Calculated properties

At the optPBE-vdW level, CaPtZn2 (space group P4/mmm) shows a resistivity times mean free path, ρλ (in the basal plane) of 11.27 10⁻¹⁶ Ω m², a resistivity times mean free path, ρλ (along c) of 10.34 10⁻¹⁶ Ω m², a Poisson's ratio (Hill average) of 0.340, a longitudinal speed of sound in a polycrystal of 3.485 km/s, a transverse speed of sound in a polycrystal of 1.714 km/s and an elastic Debye temperature of 215.4 K. According to r²SCAN, TiTaNb (space group I4mm) has a resistivity times mean free path, ρλ (in the basal plane) of 4.476 10⁻¹⁶ Ω m² and a resistivity times mean free path, ρλ (along c) of 6.686 10⁻¹⁶ Ω m². At the r²SCAN level, V2AuC (space group R3m) shows a resistivity times mean free path, ρλ (in the basal plane) of 10.54 10⁻¹⁶ Ω m² and a resistivity times mean free path, ρλ (along c) of 16.57 10⁻¹⁶ Ω m². At the r²SCAN level, CaF2-type PtGa2 ([001] axis strained uniaxially by +2%) shows a resistivity times mean free path, ρλ (in the basal plane) of 8.400 10⁻¹⁶ Ω m², a resistivity times mean free path, ρλ (along c) of 7.588 10⁻¹⁶ Ω m², an energy relative to the unstrained cell of 0.720 meV/atom and a uniaxial stress, positive in tension of 0.730 GPa. At the GGA-PBEsol level, YZrB4 (space group P6/mmm) shows a resistivity times mean free path, ρλ (in the basal plane) of 11.70 10⁻¹⁶ Ω m², a resistivity times mean free path, ρλ (along c) of 15.15 10⁻¹⁶ Ω m², a Poisson's ratio (Hill average) of 0.133, a longitudinal speed of sound in a polycrystal of 9.170 km/s, a transverse speed of sound in a polycrystal of 5.966 km/s and an elastic Debye temperature of 878.9 K. At the r²SCAN level, LaZnGa2 (space group R-3m) (at the lattice parameters of LaAuGa2) shows a resistivity times mean free path, ρλ (in the basal plane) of 21.09 10⁻¹⁶ Ω m² and a resistivity times mean free path, ρλ (along c) of 19.07 10⁻¹⁶ Ω m². According to r²SCAN, PtPd3 (space group P-6m2) has a resistivity times mean free path, ρλ (in the basal plane) of 4.166 10⁻¹⁶ Ω m², a resistivity times mean free path, ρλ (along c) of 8.831 10⁻¹⁶ Ω m² and an energy relative to the Pm-3m structure of 24.37 meV/atom. At the GGA-PBEsol level, Ba2PdCuSb2 (space group P-6m2) shows a resistivity times mean free path, ρλ (in the basal plane) of 23.09 10⁻¹⁶ Ω m², a resistivity times mean free path, ρλ (along c) of 4684 10⁻¹⁶ Ω m², a Poisson's ratio (Hill average) of 0.283, a longitudinal speed of sound in a polycrystal of 3.702 km/s, a transverse speed of sound in a polycrystal of 2.038 km/s and an elastic Debye temperature of 221.1 K. According to GGA-PBEsol, ScSb (space group P6_3/mmc) (under an applied pressure of 0.5 GPa) has a resistivity times mean free path, ρλ (in the basal plane) of 34.57 10⁻¹⁶ Ω m² and a resistivity times mean free path, ρλ (along c) of 53.40 10⁻¹⁶ Ω m². According to GGA-PBEsol, LuY4 (space group I4/m) has a resistivity times mean free path, ρλ (in the basal plane) of 12.97 10⁻¹⁶ Ω m², a resistivity times mean free path, ρλ (along c) of 9.981 10⁻¹⁶ Ω m², a Poisson's ratio (Hill average) of 0.251, a longitudinal speed of sound in a polycrystal of 3.620 km/s, a transverse speed of sound in a polycrystal of 2.087 km/s and an elastic Debye temperature of 221.9 K. According to r²SCAN, SrAg2Zn (space group R-3m) has a resistivity times mean free path, ρλ (in the basal plane) of 10.20 10⁻¹⁶ Ω m² and a resistivity times mean free path, ρλ (along c) of 25.78 10⁻¹⁶ Ω m². At the r²SCAN level, WTaMoRu (space group P4mm) (at the lattice parameters of TiTaMoRu) shows a resistivity times mean free path, ρλ (in the basal plane) of 13.21 10⁻¹⁶ Ω m² and a resistivity times mean free path, ρλ (along c) of 18.25 10⁻¹⁶ Ω m². At the TPSS level, Pd (biaxially strained by -0.75% in the (111) plane) shows a resistivity times mean free path, ρλ (in the basal plane) of 4.024 10⁻¹⁶ Ω m², a resistivity times mean free path, ρλ (along c) of 4.631 10⁻¹⁶ Ω m², an energy relative to the unstrained cell of 1.570 meV/atom and a mean in-plane stress, positive in tension of -2.406 GPa. According to GGA-PBEsol, SrPtAs (space group P-6m2) has a resistivity times mean free path, ρλ (in the basal plane) of 11.50 10⁻¹⁶ Ω m² and a resistivity times mean free path, ρλ (along c) of 36.27 10⁻¹⁶ Ω m². According to SG4, LaSn2 (space group P-3m1) (on the lattice of SrSn2) has a resistivity times mean free path, ρλ (in the basal plane) of 11.49 10⁻¹⁶ Ω m² and a resistivity times mean free path, ρλ (along c) of 13.45 10⁻¹⁶ Ω m². According to r²SCAN, VRu2Si (space group P4/mmm) has a resistivity times mean free path, ρλ (in the basal plane) of 6.899 10⁻¹⁶ Ω m² and a resistivity times mean free path, ρλ (along c) of 35.14 10⁻¹⁶ Ω m². At the r²SCAN level, Pt ([111] axis strained uniaxially by +2%) shows a resistivity times mean free path, ρλ (in the basal plane) of 3.492 10⁻¹⁶ Ω m², a resistivity times mean free path, ρλ (along c) of 3.987 10⁻¹⁶ Ω m², an energy relative to the unstrained cell of 2.866 meV/atom and a uniaxial stress, positive in tension of 3.344 GPa. According to GGA-PBEsol, TaAl (space group P-6m2) has a resistivity times mean free path, ρλ (in the basal plane) of 8.136 10⁻¹⁶ Ω m² and a resistivity times mean free path, ρλ (along c) of 23.54 10⁻¹⁶ Ω m². At the r²SCAN level, Cu3In (space group I4/mmm) shows a resistivity times mean free path, ρλ (in the basal plane) of 7.542 10⁻¹⁶ Ω m² and a resistivity times mean free path, ρλ (along c) of 7.593 10⁻¹⁶ Ω m². At the r²SCAN level, ZrVMo (space group P3m1) shows a resistivity times mean free path, ρλ (in the basal plane) of 10.15 10⁻¹⁶ Ω m² and a resistivity times mean free path, ρλ (along c) of 6.193 10⁻¹⁶ Ω m². At the GGA-PBEsol level, Hf3CN2 (space group P-62m) shows a resistivity times mean free path, ρλ (in the basal plane) of 11.99 10⁻¹⁶ Ω m², a resistivity times mean free path, ρλ (along c) of 6.499 10⁻¹⁶ Ω m², a Poisson's ratio (Hill average) of 0.300, a longitudinal speed of sound in a polycrystal of 5.412 km/s, a transverse speed of sound in a polycrystal of 2.893 km/s and an elastic Debye temperature of 419.4 K. According to GGA-PBEsol, Ba2Au (space group R-3m) (on the lattice of Ba2Pt) has a resistivity times mean free path, ρλ (in the basal plane) of 23.11 10⁻¹⁶ Ω m² and a resistivity times mean free path, ρλ (along c) of 17.99 10⁻¹⁶ Ω m². According to r²SCAN, Ca2ZnY (space group P4mm) has a resistivity times mean free path, ρλ (in the basal plane) of 24.66 10⁻¹⁶ Ω m². According to N12, HfAu (space group P4/mmm) has a resistivity times mean free path, ρλ (in the basal plane) of 5.632 10⁻¹⁶ Ω m² and a resistivity times mean free path, ρλ (along c) of 8.769 10⁻¹⁶ Ω m².